Crystal & Symmetry & Case & Method & Remark & Result \\
\hline
one adsorbed Ru atom on an Mo(211) substrate & - & - & RPBE & the same calculation in r2SCAN+rVV10 missed its lab check on barriers & surface migration energy by the hopping mechanism, easiest direction 0.568 eV; second-lowest directional hopping barrier for surface diffusion 1.601 eV; energy barrier for the exchange mechanism with a surface atom 1.301 eV \\
alpha-Al2O3 & No. 167 & H–Zr defect pair (H_i–Zr_Al), charge 0, C3 symmetry & RPBE at r²SCAN's lattice & - & H-Zr bond distance at the defect site 1.731 angstrom \\
cubic Dy2O3 & No. 206 & Zr on the Dy site, on the 8a site with 6 O neighbours at a mean 2.28 Å & DFT-r2SCAN & - & Q_Bader(Zr), q = +1 2.66 e \\
cleavage of chlorine from surface-bound SiCl4, with SiCl3 and Cl both staying adsorbed, on tetragonal MoSi2(112) terminated by silicon & - & - & r²SCAN+rVV10//rev-vdW-DF2 & not checked against measurements & reaction energy for separately adsorbed reactants and products -1.54 eV \\
clean Cu(111) single-crystal surface & - & ordered monolayer of the carboxylic acid C11H5F17O2 (R-COOH → RCOO* + ½ H2, R = 1H,1H,2H,2H-perfluorodecyl), 2.6 molecules per nm², 1 per cell & r²SCAN+rVV10 on rev-vdW-DF2 geometries & this kind of calculation missed its lab check; such changes were mostly too negative & work function change upon coating -0.19 eV \\
wurtzite-phase Al0.75Sc0.25N(0001) layer between two tungsten (110) contacts held at the same potential & - & 8 cation planes thick, ordered alloy with zigzag chains of the rarer cation, bcc W strained to fit the film, abrupt single-domain model & LDA on r²SCAN+rVV10 geometries & not checked against measurements; the electrode is strained by up to 6.7% & internal electric field along the film normal (positive along the polarization) 4.6 MV/cm \\
aqueous cleavage of the Si-N bond of Si(NH2)3-NH2 (a cluster model of silicon nitride) by water (helped by NH4⁺) & - & 3 further explicit waters, etchant at 1 mol/L, associative path & r²SCAN-D4/SMD//B3LYP-D4 & this method missed its lab check & relative Gibbs energy of the pre-reactive complex (25 °C, separated reactants as zero) -2.4 kJ/mol; Gibbs energy of activation for TS1 measured from the separated reactants (Si-O formation and H transfer, 25 °C) 33.8 kJ/mol; G(adduct intermediate) − G(separated reactants) at 25 °C -19.5 kJ/mol; Gibbs energy of the Si–N cleavage transition state (TS2) at 25 °C measured from the reactants at infinite separation -11.2 kJ/mol; relative Gibbs energy of the post-reaction complex (25 °C, separated reactants as zero) -106.2 kJ/mol \\
single Ir atom on freestanding 1T-PtS2 monolayer with one S vacancy in the top S layer & - & at the transition state for passing through & r²SCAN+rVV10 & - & energy penalty for distorting the sheet 4.52 eV \\
OH-covered amorphous SiO2 (4.1 nm⁻²) & - & etch step (*O)2SiF2 + HF(g) → (*O)SiF3 + *OH (HF breaking the Si-O back bond, with a neighbouring group of the surface as the proton's relay; once the site has reacted with 1 HF), at a site where one Si atom starts bonded to F at 1.57, F at 1.58, O at 1.59, O at 1.61 Å, 1.45 nm² cell & HSE06-D3(BJ)//r²SCAN+rVV10 & r2SCAN+rVV10 missed its lab check on barriers; a lower path may exist; one patch of a glass that a learned potential made; one site of one small amorphous model; the surface is metastable, as it has a lower form & E_a from the adsorbed state 2.12 eV; saddle-point energy relative to the separated reactants 1.52 eV; reverse activation energy 1.86 eV \\
B-Ta2O5 & C2/c & interstitial Au & DD-RSH-CAM & a lower state may be missing; spin-orbit coupling matters here, and is left out; less sure for a partly filled d or f shell; an unsure finite-size correction; this method missed its lab check & transition level (+5/+3) above E_v 1.64 eV; transition level (+5/+3) below E_c 4.02 eV \\
monoclinic HfO2 & No. 14 & Sn–Si defect pair (Sn_Hf–Si_Hf), charge 0, C1 symmetry, local vibrational mode: the 3rd highest of 3 & DFT-r2SCAN & may lie within the host's longitudinal optical band & fraction of the mode's kinetic energy localized on the defect's Si atom 0.28; fractional contribution to the kinetic energy of the mode from one oxygen atom located 1.67 Å from the defect silicon 0.27; kinetic energy distribution (KED) fraction for the more strongly contributing of 2 O atoms located 1.68 Å from the defect Si 0.18; fractional contribution to the mode's kinetic energy from the smaller contributor of 2 oxygen atoms 1.68 Å from the defect's silicon 0.06; fractional contribution to the kinetic energy of the mode from one oxygen atom located 1.65 Å from the defect silicon 0.05 \\
C2H2 adsorbate on the clean (111) surface of rhodium & - & coverage 1.01 per nm², intact & r²SCAN+rVV10 & - & surface deformation energy 0.17 eV; molecular deformation energy on adsorption 2.85 eV; ΔE_int of the deformed adsorbate and slab -6.12 eV; nonlocal dispersion component of E_ads -0.28 eV; ΔZPE_ads 0.07 eV; highest adsorbate harmonic frequency 3097 cm-1 \\
gas-phase DI channel e⁻ + AuCl3 → 2e⁻ + AuCl2⁺ + Cl & - & - & B2GP-PLYP-D3(BJ)//ωB97X-D3(BJ) & not checked against measurements; a ground state's spin is unsure & thermodynamic energy threshold E_thr at 0 K 12.20 eV \\
N occupying the oxygen site in a-In2O3 & - & at an O site originally bonded to In at 2.12 Å, In at 2.15 Å, In at 2.17 Å, In at 2.47 Å & DD-PBE0 & a learned potential made the glass; not checked against measurements, and a related check on crystals missed; a single hole may be bound too weakly; one site in one model; includes a lasting rearrangement of the glass & effective correlation energy U -0.58 eV \\
gaseous RuO2I2 & - & name: diiododioxoruthenium & ωB97M-V//ωB97X-D3(BJ) & - & Ru-centred 4d character of the orbital holding the additional electron in the structurally relaxed anion 47 %; O-centred 2p character of the orbital holding the additional electron in the structurally relaxed anion 47 %; I-centred 5p character of the orbital holding the additional electron in the structurally relaxed anion 4 %; r.m.s. radius of the attached electron's orbital in the geometry-optimised anion 1.6 angstrom \\
Ti at the coincidence interface of Cu(111) with bcc Ta(110) & - & one solute atom per 0.78 nm², matched at 14:10 surface cells, rotated by 10.2°, Ta strained by 3.1% and -2.7% & DFT-r2SCAN & not checked against measurements; an idealized interface, with no sites tried inside the Ta & energy change on moving the solute from a substitutional site in bulk Cu to the most stable segregation site -0.33 eV \\